Calculated properties

crystal	symmetry	system	theory	Voronoi spin population of the atom [electrons]
diamond cubic Si	Fd-3m	B_Si-Mn_i associate, charge +1, spin 5/2, about C3v symmetry, nucleus: Si with 4 Si at 2.35 to 2.36 Å, 4.64 Å from the atom with the most spin, mean of 3 alike	r²SCAN on HSE06 geometries	0.010